HgAl2S4 (I-4), Si substituting for Al (site 1 of 2), 1 in 10 / r2SCAN+D3(BJ)-ATM / ΔE_sub: 2.68 eV
CoLa6Te2 (P31m), neutral vacant La site (14-fold site), 27 atoms per supercell, pure elements as reference / PET-OMat-S (machine-learned potential) / ΔE_f: 1.28 eV
Au2CuPbTe4 (Fmm2) / GAM / density of electronic states g(E) within roughly 0.4 eV on either side of the Fermi level: 0.556 states/eV per atom
Sr6SiGeO2 (Pmn2_1) / DFT-HSE06 (remark: doubtful: it includes the strain energy of another functional's geometry) / formation energy referenced to the Pnma phases of Sr3SiO and Sr3GeO: 0.003 meV per atom
MgLaSi2 (I41/amd) / r2SCAN+D4+SOC / density of electronic states g(E) within roughly 0.4 eV on either side of the Fermi level: 0.240 states/eV per atom
B11 AuTi (P4/nmm), substitutional Re impurity at the Ti site, 1-in-16 replacement / SOGGA / density of electronic states g(E) within roughly 0.4 eV on either side of the Fermi level: 0.614 states/eV per atom
Ru8V5TaSc2 (I4/mmm) / DFT-HSE06 (remark: doubtful: it includes the strain energy of another functional's geometry) / E_form: -0.49 eV atom⁻¹
Al3Ga2PdMg3 (10-10) (P-62m), 11.9 Å thin film / DFT-PBEsol / density of electronic states g(E) within roughly 0.2 eV on either side of the Fermi level: 0.373 states/eV per atom
Ir4Sc2Mg2B (I4/mmm) / DFT-HSE06 / calculated band gap: 0.00 eV
AlGa2Ta (I4/mmm) / DFT-HSE06 (remark: doubtful: it includes the strain energy of another functional's geometry) / E_form: -0.27 eV atom⁻¹
Na3Fr2I5 (C2/m) / DFT-HSE06 / calculated lowest direct bandgap: 4.404 eV / hole eff. mass (directional harmonic avg.): 0.984 m0
alpha′-Ag3In (Pm-3m), Ni substituting for Ag, 16.7% Ni / HSEsol / density of electronic states g(E) within roughly 0.4 eV on either side of the Fermi level: 0.284 states/eV per atom
clinopyroxene FeNaGe2O6, neutral vacant Fe site, supercell of 40 atoms / r2SCAN+rVV10 (remark: not the ground state) / net spin magnetization integrated over the cell: 12 Bohr magnetons / maximum atom-resolved spin moment: 3.886 Bohr magnetons
MgCd2Sn2Se5 (R3m), (11-20) surface, 8.1 Å film / v2-sregTM / calculated band gap: 0.88 eV
ZnHgS2 (010) (Pna2_1), 7.9 Å thin film / DFT-HSE06 / specific surface energy: 0.27 J/m²
GaIn4BAs6 (P1), neutral vacant In site (site 3 of 4), 36 atoms per supercell, pure elements as reference / SG4 (remark: doubtful: it includes the strain energy of another functional's geometry) / ΔE_f: 2.54 eV